Relaxed structures from a DFT study of these cases:
- C on Si's site with added H near the interface of nitrided SiO2 on 4H-SiC(11-20)
- C on Si's site near the interface of nitrided SiO2 on 4H-SiC(11-20)

They can include metastable forms and reference structures, such as a clean host or a free molecule. Learned potentials proposed many of the starting structures, and made any amorphous part.

A periodic cell (C69H5N12O60Si106, net moment 1 μB), relaxed in r2SCAN:
252
Lattice="10.6618 0 0 0 10.0772 0 0.2082 1.0451 27.3764" pbc="T T T"
Si 2.615 0.175 0.596
C 2.706 2.136 0.558
Si 0.93 2.887 0.638
Si 7.999 0.406 0.731
Si 9.931 5.394 0.697
Si 6.177 7.824 0.695
C 6.283 9.699 0.687
Si 6.253 2.863 0.784
Si 4.57 5.293 0.774
Si 0.912 7.848 0.78
N 7.838 2.157 0.919
N 0.856 4.649 0.859
N 6.196 4.615 0.899
N 4.601 7.047 0.895
N 9.989 7.142 0.93
N 0.985 9.611 0.852
C 0.026 2.133 2.137
C 8.917 4.676 2.139
C 7.181 7.181 2.132
C 3.599 9.668 2.124
Si 0.055 0.244 2.173
Si 5.358 0.279 2.183
C 5.331 2.159 2.243
Si 3.565 2.752 2.198
Si 8.897 2.785 2.186
C 3.564 4.646 2.216
Si 1.8 5.278 2.208
Si 7.147 5.297 2.199
C 1.848 7.16 2.228
Si 3.618 7.758 2.196
Si 8.952 7.805 2.208
C 8.945 9.706 2.165
Si 2.692 0.231 3.705
Si 8.055 0.258 3.739
C 2.68 2.128 3.725
Si 0.905 2.756 3.725
Si 9.807 5.285 3.747
C 4.477 7.172 3.749
Si 6.259 7.822 3.702
C 0.916 9.69 3.741
C 6.275 9.717 3.704
C 8.054 2.162 3.765
Si 6.258 2.78 3.764
C 0.921 4.647 3.756
C 6.271 4.671 3.763
Si 4.475 5.277 3.758
C 9.803 7.185 3.8
Si 0.925 7.797 3.764
Si 5.367 0.256 5.245
C 7.174 7.17 5.22
Si 0.051 0.236 5.291
C 0.045 2.131 5.282
C 5.371 2.161 5.29
Si 3.589 2.761 5.276
Si 8.935 2.756 5.31
C 3.594 4.648 5.295
C 8.934 4.659 5.303
Si 1.809 5.276 5.294
Si 7.157 5.287 5.295
C 1.781 7.171 5.304
Si 3.573 7.814 5.268
C 3.577 9.708 5.258
C 8.932 9.686 5.286
Si 8.928 7.808 5.36
Si 5.962 8.018 6.301
C 2.712 2.139 6.826
Si 0.931 2.748 6.826
Si 6.28 2.759 6.836
C 0.932 4.648 6.837
Si 4.502 5.27 6.83
C 4.441 7.153 6.821
C 0.945 9.678 6.832
C 6.264 9.75 6.808
Si 2.711 10.322 6.814
Si 8.068 10.256 6.849
C 8.058 2.097 6.853
C 6.298 4.68 6.855
Si 9.816 5.297 6.864
Si 0.915 7.798 6.863
C 9.742 7.227 7.022
H 7.105 7.532 7.597
C 5.385 2.136 8.363
C 10.713 2.084 8.365
Si 8.954 2.719 8.376
Si 3.609 2.756 8.367
C 3.619 4.643 8.364
C 8.972 4.587 8.372
Si 1.843 5.275 8.362
Si 7.248 5.269 8.393
C 1.86 7.169 8.358
Si 3.628 7.801 8.366
C 9.024 7.767 8.431
C 8.964 9.465 8.38
C 3.618 9.688 8.355
Si 5.392 10.32 8.357
Si 10.716 10.255 8.379
C 7.539 7.176 8.531
C 9.805 7.222 9.754
C 2.722 2.13 9.914
C 8.065 2.088 9.903
Si 0.938 2.736 9.901
Si 6.29 2.745 9.891
C 0.95 4.636 9.894
C 6.308 4.642 9.902
Si 4.532 5.271 9.887
Si 9.836 5.282 9.876
C 4.577 7.169 9.872
Si 0.961 7.792 9.869
Si 6.368 7.806 9.908
C 0.969 9.673 9.928
C 6.294 9.679 9.881
Si 2.737 10.311 9.908
Si 8.083 10.257 9.891
C 5.402 2.139 11.423
C 10.722 2.115 11.443
C 8.946 4.633 11.433
C 3.645 4.651 11.427
Si 1.855 5.254 11.419
Si 7.175 5.277 11.446
C 1.868 7.161 11.39
C 7.204 7.173 11.444
Si 3.666 7.789 11.427
Si 8.983 7.794 11.385
C 3.633 9.685 11.449
C 8.96 9.677 11.446
Si 5.419 10.314 11.414
Si 8.94 2.728 11.453
Si 3.612 2.758 11.452
Si 10.736 10.295 11.475
Si 9.868 5.268 12.943
C 9.916 7.155 12.913
C 2.688 2.134 13.035
C 8.04 2.117 13.037
Si 0.912 2.709 13.008
Si 6.271 2.761 12.981
C 0.955 4.612 12.969
C 6.288 4.651 13.019
Si 4.504 5.28 12.992
C 4.574 7.163 13.007
Si 1.022 7.776 12.954
Si 6.342 7.79 12.986
C 6.313 9.684 12.954
Si 2.727 10.325 13
Si 8.091 10.288 13.008
C 0.973 9.664 13.074
N 2.034 7.093 14.224
N 10.597 1.992 14.323
N 5.244 2.133 14.258
N 3.514 4.615 14.306
N 7.349 7.128 14.283
N 9.034 9.565 14.34
Si 1.904 5.358 14.402
Si 8.965 7.804 14.409
Si 5.367 10.447 14.372
Si 9.014 2.756 14.533
Si 3.662 2.863 14.467
C 9.023 4.66 14.538
Si 7.265 5.369 14.468
Si 3.607 7.811 14.471
C 3.67 9.676 14.479
Si 10.621 10.316 14.562
H 3.157 10.03 15.383
O 6.37 10.107 15.582
O 0.946 5.138 15.723
O 9.694 7.103 15.71
H 8.432 2.264 15.801
O 6.482 4.918 15.81
Si 10.008 5.492 15.904
O 4.194 7.305 15.899
O 3.157 2.512 15.993
O 0.457 9.884 16.081
O 4.166 4.671 17.121
Si 5.749 5.038 17.227
Si 6.405 10.005 17.165
Si 3.342 3.312 17.411
O 9.555 5.067 17.4
Si 4.645 7.583 17.425
O 5.143 9.108 17.616
O 7.784 9.327 17.594
Si 0.54 9.964 17.716
O 6.416 1.401 17.777
O 5.848 6.554 17.765
O 0.395 1.438 18.116
O 1.906 3.569 18.077
O 6.415 3.988 18.251
O 1.964 9.429 18.268
O 4.224 2.494 18.508
O 3.429 7.326 18.458
O 10.088 9.139 18.575
Si 5.833 2.554 18.717
Si 0.945 2.655 19.006
Si 9.878 5.022 18.983
Si 8.533 9.275 19.018
O 0.442 6.036 19.32
Si 2.753 8.499 19.34
O 10.319 3.532 19.431
O 7.891 8.017 19.8
O 8.62 5.488 19.901
O 8.27 10.582 19.951
O 3.954 9.303 20.059
O 6.307 2.32 20.227
O 1.806 2.149 20.273
O 1.793 7.901 20.502
Si 0.664 6.782 20.746
Si 8.434 6.857 20.771
Si 7.208 1.198 20.97
O 9.902 7.396 21.232
Si 4.559 9.774 21.476
O 6.144 10.142 21.463
Si 2.343 1.826 21.748
O 3.739 1.034 21.834
O 1.037 5.709 21.907
O 7.464 6.619 22.032
O 8.055 1.96 22.126
O 1.17 0.964 22.472
O 4.29 8.582 22.536
O 2.639 3.161 22.623
O 9.678 4.118 22.643
O 6.997 4.217 22.942
Si 8.323 3.278 23.04
Si 0.177 5.154 23.169
Si 6.834 5.795 23.294
O 5.298 6.307 23.555
Si 4.929 7.883 23.842
O 10.175 6.363 23.984
O 6.383 8.539 24.044
Si 1.016 10.837 24.069
Si 2.312 3.386 24.192
O 1.198 4.537 24.25
O 10.128 10.722 24.441
O 1.897 9.577 24.524
O 8.584 2.794 24.572
O 7.683 5.985 24.67
O 1.648 2.051 24.818
O 8.876 8.264 25.044
O 7.553 10.53 25.007
O 3.599 3.743 25.084
Si 9.088 6.664 25.121
O 3.997 8.22 25.136
Si 8.888 1.338 25.196
Si 7.42 8.941 25.187
Si 2.835 9.167 25.774
Si 4.032 3.997 26.617
O 9.519 6.139 26.591
O 6.882 8.404 26.605
O 3.375 10.49 26.613
O 9.156 1.322 26.784
O 5.586 3.481 26.83
H 0.391 3.623 26.782
O 4.098 5.625 26.841
O 1.865 8.371 26.801
H 5.962 11.091 27.168

A periodic cell (C69H5N12O60Si106, charge +1), relaxed in r2SCAN:
252
Lattice="10.6618 0 0 0 10.0772 0 0.2082 1.0451 27.3764" pbc="T T T"
Si 2.612 0.19 0.581
C 2.702 2.151 0.553
Si 0.928 2.904 0.623
Si 7.994 0.425 0.705
Si 9.928 5.407 0.677
Si 6.171 7.84 0.691
C 6.279 9.715 0.686
Si 6.246 2.878 0.769
Si 4.563 5.309 0.766
Si 0.914 7.863 0.767
N 0.982 9.625 0.845
N 7.832 2.175 0.906
N 6.188 4.63 0.891
N 0.852 4.665 0.856
N 4.599 7.06 0.906
N 9.987 7.158 0.91
C 0.02 2.152 2.128
C 8.911 4.694 2.128
C 7.175 7.197 2.143
C 3.593 9.683 2.12
C 8.938 9.726 2.145
Si 0.052 0.263 2.156
Si 5.349 0.291 2.178
C 5.325 2.172 2.236
Si 3.559 2.767 2.188
Si 8.891 2.804 2.165
C 3.558 4.664 2.215
Si 1.796 5.295 2.2
Si 7.139 5.31 2.186
C 1.846 7.176 2.227
Si 3.616 7.777 2.198
Si 8.949 7.826 2.171
Si 2.696 0.242 3.696
Si 8.041 0.285 3.703
C 2.674 2.141 3.722
C 8.042 2.184 3.747
Si 0.899 2.774 3.712
Si 6.246 2.795 3.75
Si 9.801 5.301 3.727
Si 6.256 7.827 3.702
C 0.915 9.709 3.732
C 6.259 9.719 3.713
C 0.913 4.667 3.752
C 6.257 4.687 3.751
Si 4.464 5.297 3.753
C 4.475 7.199 3.765
C 9.809 7.203 3.763
Si 0.935 7.819 3.756
Si 5.36 0.272 5.246
C 7.14 7.203 5.241
Si 8.886 7.851 5.241
C 8.919 9.721 5.247
Si 0.043 0.264 5.265
C 5.362 2.166 5.285
C 10.693 2.155 5.272
Si 3.575 2.776 5.269
Si 8.925 2.786 5.284
C 3.581 4.666 5.293
C 8.918 4.687 5.289
Si 1.796 5.291 5.292
Si 7.139 5.305 5.271
C 1.781 7.189 5.319
Si 3.585 7.818 5.293
C 3.587 9.707 5.257
Si 6.256 7.845 6.749
Si 2.709 0.26 6.808
Si 8.012 0.26 6.759
C 8.042 2.145 6.834
C 2.695 2.156 6.82
Si 0.909 2.766 6.821
Si 6.258 2.781 6.822
C 0.901 4.682 6.837
C 6.28 4.681 6.827
Si 4.49 5.285 6.825
C 4.504 7.184 6.83
C 0.936 9.702 6.811
C 6.248 9.715 6.784
Si 9.775 5.32 6.854
C 9.657 7.301 6.949
Si 0.898 7.836 6.862
C 8.692 7.984 7.917
C 5.377 2.146 8.348
Si 7.219 5.315 8.337
C 7.366 7.298 8.257
C 8.894 9.473 8.271
C 3.604 9.692 8.347
Si 5.375 10.332 8.34
C 10.691 2.086 8.361
Si 8.939 2.748 8.377
Si 3.597 2.764 8.365
C 8.958 4.65 8.391
C 3.607 4.653 8.36
Si 1.825 5.274 8.37
C 1.828 7.173 8.362
Si 3.618 7.805 8.362
Si 10.705 10.251 8.352
H 9.463 7.412 9.203
C 2.724 2.117 9.91
C 8.062 2.083 9.893
Si 0.943 2.712 9.909
Si 6.286 2.757 9.876
C 0.969 4.595 9.905
C 6.309 4.672 9.872
Si 4.522 5.277 9.889
C 4.568 7.175 9.87
Si 1.019 7.771 9.944
Si 6.354 7.825 9.861
C 0.945 9.657 9.916
C 6.274 9.69 9.866
Si 8.052 10.246 9.879
Si 2.73 10.305 9.905
Si 9.866 5.21 9.96
C 9.977 7.064 10.096
C 5.406 2.145 11.411
C 10.721 2.098 11.447
C 3.653 4.642 11.428
Si 1.868 5.238 11.44
Si 7.178 5.268 11.438
C 1.92 7.149 11.436
C 7.217 7.167 11.396
C 3.628 9.683 11.446
C 8.958 9.657 11.428
Si 5.412 10.32 11.413
Si 8.935 2.699 11.473
Si 3.612 2.751 11.455
C 8.939 4.588 11.469
Si 3.688 7.785 11.453
Si 9.005 7.768 11.496
Si 10.733 10.282 11.481
C 6.31 9.674 12.941
C 2.69 2.127 13.034
C 8.037 2.095 13.044
Si 0.912 2.698 13.017
Si 6.273 2.754 12.98
C 0.958 4.602 12.983
C 6.292 4.643 13.01
Si 9.867 5.249 12.985
Si 4.509 5.272 13
C 9.926 7.14 13.007
C 4.591 7.155 13.014
Si 1.035 7.763 12.993
Si 6.347 7.781 12.972
Si 2.726 10.319 13.006
Si 8.085 10.275 13.013
C 0.972 9.653 13.076
N 5.245 2.122 14.249
N 10.595 1.981 14.325
N 3.518 4.607 14.307
N 2.051 7.084 14.252
N 7.353 7.117 14.261
N 9.03 9.556 14.341
Si 1.907 5.351 14.425
Si 5.369 10.437 14.373
Si 9.01 2.738 14.549
Si 3.665 2.855 14.473
Si 7.261 5.358 14.471
Si 3.624 7.803 14.488
Si 8.961 7.794 14.469
C 3.673 9.669 14.478
C 9.016 4.64 14.562
Si 10.619 10.307 14.57
H 3.164 10.022 15.385
O 6.375 10.086 15.574
O 0.933 5.139 15.733
H 8.427 2.23 15.808
O 6.463 4.918 15.801
O 9.643 7.085 15.787
Si 9.993 5.473 15.942
O 4.223 7.304 15.907
O 3.159 2.505 15.993
O 0.455 9.867 16.079
O 4.163 4.665 17.123
Si 5.747 5.032 17.232
Si 6.42 10 17.162
Si 3.345 3.302 17.418
O 9.55 5.011 17.423
Si 4.662 7.581 17.44
O 5.161 9.106 17.625
O 7.802 9.323 17.582
Si 0.545 9.953 17.72
O 6.431 1.403 17.753
O 5.859 6.545 17.773
O 0.396 1.429 18.108
O 1.907 3.557 18.077
O 6.42 3.979 18.244
O 1.974 9.423 18.257
O 4.234 2.479 18.501
O 3.441 7.324 18.463
O 10.098 9.124 18.576
Si 5.843 2.543 18.708
Si 0.952 2.637 19.011
Si 9.878 4.993 19.008
Si 8.541 9.259 19.013
O 0.435 6.023 19.32
Si 2.756 8.498 19.34
O 10.333 3.51 19.46
O 7.893 7.995 19.78
O 8.619 5.464 19.92
O 8.274 10.563 19.948
O 3.95 9.308 20.062
O 6.313 2.302 20.216
O 1.827 2.119 20.262
O 1.788 7.9 20.493
Si 0.662 6.779 20.741
Si 8.431 6.846 20.77
Si 7.214 1.183 20.965
O 9.898 7.39 21.23
Si 4.564 9.77 21.479
O 6.151 10.129 21.465
Si 2.353 1.817 21.744
O 3.751 1.032 21.851
O 1.04 5.709 21.904
O 7.457 6.623 22.032
O 8.058 1.953 22.118
O 1.174 0.958 22.466
O 4.29 8.576 22.537
O 2.633 3.159 22.612
O 9.674 4.121 22.634
O 6.994 4.214 22.932
Si 8.321 3.277 23.024
Si 0.175 5.153 23.159
Si 6.83 5.79 23.286
O 5.295 6.301 23.56
Si 4.929 7.878 23.839
O 10.176 6.363 23.978
O 6.381 8.534 24.052
Si 1.017 10.836 24.061
Si 2.305 3.385 24.179
O 1.189 4.532 24.246
O 10.129 10.718 24.436
O 1.894 9.575 24.525
O 8.582 2.795 24.559
O 7.68 5.981 24.666
O 1.651 2.048 24.814
O 8.876 8.262 25.048
O 7.552 10.53 25.014
O 3.59 3.751 25.076
Si 9.084 6.661 25.106
O 4.002 8.222 25.142
Si 8.888 1.341 25.178
Si 7.422 8.941 25.185
Si 2.84 9.171 25.765
Si 4.025 4.011 26.601
O 9.514 6.138 26.584
O 6.89 8.411 26.616
O 3.377 10.497 26.612
O 9.159 1.339 26.772
O 5.578 3.495 26.823
H 0.386 3.64 26.771
O 4.089 5.639 26.839
O 1.878 8.377 26.806
H 5.951 11.104 27.168

A periodic cell (C69H5N12O60Si106, charge -1), relaxed in r2SCAN:
252
Lattice="10.6618 0 0 0 10.0772 0 0.2082 1.0451 27.3764" pbc="T T T"
Si 2.61 0.183 0.604
C 2.699 2.146 0.561
Si 0.924 2.898 0.644
Si 7.991 0.418 0.727
Si 9.926 5.404 0.694
Si 6.168 7.834 0.711
C 6.277 9.708 0.692
Si 6.245 2.871 0.784
Si 4.561 5.303 0.782
Si 0.907 7.855 0.781
N 0.98 9.62 0.846
N 7.832 2.17 0.902
N 6.187 4.624 0.892
N 0.852 4.661 0.856
N 4.592 7.056 0.901
N 9.979 7.155 0.892
C 0.018 2.145 2.134
C 8.909 4.688 2.127
C 7.173 7.19 2.142
C 3.593 9.675 2.124
C 8.936 9.72 2.146
Si 0.049 0.254 2.174
Si 5.35 0.28 2.197
C 5.323 2.163 2.24
Si 3.559 2.761 2.207
Si 8.888 2.799 2.179
C 3.557 4.658 2.22
Si 1.793 5.29 2.214
Si 7.138 5.304 2.199
C 1.842 7.17 2.228
Si 3.612 7.768 2.213
Si 8.952 7.816 2.191
Si 2.693 0.232 3.714
Si 8.047 0.275 3.727
C 2.672 2.134 3.727
C 8.042 2.179 3.746
Si 0.896 2.771 3.73
Si 9.796 5.316 3.743
Si 6.263 7.816 3.727
C 0.916 9.703 3.737
C 6.259 9.712 3.718
Si 6.248 2.787 3.762
C 0.91 4.662 3.754
C 6.259 4.676 3.754
Si 4.469 5.292 3.767
C 4.476 7.192 3.765
C 9.79 7.21 3.756
Si 0.912 7.809 3.771
C 7.138 7.186 5.237
C 8.93 9.728 5.239
Si 5.365 0.262 5.268
Si 10.697 0.255 5.281
C 5.361 2.159 5.286
C 10.696 2.15 5.278
Si 3.581 2.769 5.28
Si 8.919 2.784 5.3
C 3.584 4.657 5.295
C 8.924 4.681 5.291
Si 1.799 5.288 5.3
Si 7.146 5.306 5.284
C 1.78 7.182 5.315
Si 3.581 7.807 5.306
Si 8.887 7.853 5.332
C 3.585 9.699 5.259
C 2.701 2.143 6.824
C 8.036 2.137 6.822
Si 0.916 2.761 6.827
Si 6.274 2.778 6.823
C 0.914 4.665 6.837
C 6.279 4.675 6.834
Si 4.499 5.298 6.826
C 4.502 7.188 6.816
Si 6.318 7.842 6.79
C 0.933 9.69 6.824
C 6.238 9.719 6.789
Si 2.705 10.32 6.819
Si 8.036 10.269 6.798
Si 9.794 5.345 6.858
C 9.71 7.267 6.898
Si 0.878 7.809 6.869
C 8.562 8.082 7.69
Si 7.217 5.34 8.348
C 7.296 7.264 8.269
C 8.906 9.547 8.285
Si 5.387 10.323 8.335
C 5.383 2.141 8.353
C 10.696 2.091 8.363
Si 8.933 2.748 8.356
Si 3.608 2.759 8.363
C 3.613 4.647 8.362
C 8.957 4.648 8.386
Si 1.833 5.275 8.365
C 1.845 7.17 8.369
Si 3.629 7.795 8.352
C 3.611 9.686 8.355
Si 10.681 10.248 8.367
H 9.441 7.454 9.16
Si 6.373 7.799 9.84
C 2.727 2.113 9.912
C 8.066 2.087 9.895
Si 0.943 2.714 9.898
Si 6.293 2.752 9.874
C 0.968 4.597 9.904
C 6.308 4.656 9.883
Si 9.861 5.233 9.934
Si 4.53 5.272 9.884
C 4.573 7.168 9.878
Si 1.007 7.767 9.928
C 0.962 9.655 9.925
C 6.293 9.678 9.867
Si 8.085 10.244 9.858
Si 2.734 10.295 9.902
C 9.957 7.085 10.049
C 5.409 2.134 11.415
C 10.724 2.095 11.446
Si 3.618 2.745 11.444
C 3.653 4.636 11.431
Si 1.867 5.239 11.427
Si 7.183 5.269 11.428
C 1.918 7.147 11.435
C 7.221 7.166 11.412
Si 3.691 7.779 11.438
C 3.64 9.677 11.45
C 8.961 9.655 11.442
Si 5.428 10.306 11.399
Si 8.938 2.702 11.455
C 8.945 4.592 11.464
Si 9.009 7.766 11.467
Si 10.736 10.275 11.47
C 6.317 9.67 12.947
C 2.692 2.119 13.034
C 8.041 2.093 13.043
Si 0.914 2.693 13.005
Si 6.277 2.748 12.972
C 0.96 4.598 12.981
C 6.295 4.638 13.015
Si 9.87 5.25 12.966
Si 4.513 5.267 12.99
C 4.596 7.149 13.017
C 9.929 7.138 13.002
Si 1.037 7.758 12.981
Si 6.357 7.775 12.965
Si 2.733 10.311 12.995
Si 8.094 10.267 13.003
C 0.979 9.648 13.081
N 10.601 1.979 14.328
N 5.249 2.12 14.255
N 3.522 4.603 14.312
N 2.052 7.08 14.256
N 7.354 7.115 14.278
Si 1.91 5.345 14.411
N 9.034 9.553 14.356
Si 5.372 10.433 14.359
Si 9.013 2.733 14.534
Si 3.667 2.85 14.457
Si 7.266 5.357 14.46
Si 3.627 7.797 14.473
Si 8.968 7.79 14.456
C 3.678 9.663 14.477
C 9.02 4.637 14.557
Si 10.623 10.303 14.557
H 3.166 10.018 15.382
O 6.365 10.092 15.582
O 0.941 5.133 15.734
H 8.438 2.236 15.804
O 6.479 4.918 15.809
O 9.651 7.082 15.786
Si 9.999 5.471 15.921
O 4.217 7.309 15.913
O 3.162 2.504 15.992
O 0.458 9.879 16.088
O 4.167 4.668 17.133
Si 5.752 5.035 17.225
Si 6.417 10.001 17.159
Si 3.348 3.303 17.404
O 9.563 5.015 17.418
Si 4.662 7.583 17.436
O 5.168 9.103 17.644
O 7.802 9.329 17.587
Si 0.543 9.96 17.715
O 6.434 1.397 17.774
O 5.855 6.544 17.783
O 0.396 1.432 18.133
O 1.915 3.559 18.083
O 6.418 3.983 18.251
O 1.97 9.43 18.269
O 4.232 2.481 18.5
O 3.445 7.331 18.473
O 10.099 9.134 18.586
Si 5.839 2.548 18.707
Si 0.96 2.646 19.017
Si 9.889 5.005 18.996
Si 8.541 9.268 19.013
O 0.444 6.036 19.32
Si 2.758 8.505 19.343
O 10.345 3.526 19.468
O 7.894 8.007 19.788
O 8.631 5.476 19.914
O 8.272 10.571 19.954
O 3.946 9.322 20.069
O 6.306 2.312 20.221
O 1.832 2.136 20.276
O 1.795 7.904 20.502
Si 0.665 6.786 20.743
Si 8.436 6.853 20.768
Si 7.21 1.194 20.965
O 9.902 7.4 21.229
Si 4.562 9.778 21.486
O 6.149 10.14 21.468
Si 2.352 1.827 21.759
O 3.751 1.039 21.863
O 1.037 5.715 21.906
O 7.461 6.624 22.027
O 8.058 1.966 22.114
O 1.174 0.965 22.474
O 4.294 8.578 22.535
O 2.636 3.167 22.629
O 9.675 4.125 22.637
O 6.995 4.221 22.929
Si 8.321 3.283 23.032
Si 10.834 5.163 23.167
Si 6.833 5.798 23.29
O 5.295 6.307 23.552
Si 4.928 7.883 23.848
O 10.167 6.374 23.973
O 6.381 8.534 24.049
Si 1.012 10.841 24.073
Si 2.305 3.394 24.2
O 1.191 4.546 24.247
O 10.121 10.726 24.43
O 1.898 9.585 24.526
O 8.579 2.797 24.56
O 7.683 5.984 24.663
O 1.636 2.06 24.818
O 8.868 8.267 25.043
O 7.547 10.533 24.989
O 3.59 3.754 25.088
Si 9.086 6.668 25.122
O 3.992 8.227 25.134
Si 8.881 1.341 25.19
Si 7.414 8.946 25.196
Si 2.835 9.178 25.783
Si 4.023 4.007 26.627
O 9.522 6.133 26.581
O 6.876 8.418 26.614
O 3.373 10.504 26.611
O 9.145 1.329 26.772
O 5.577 3.492 26.825
H 0.392 3.635 26.781
O 4.089 5.636 26.842
O 1.867 8.378 26.801
H 5.945 11.101 27.179
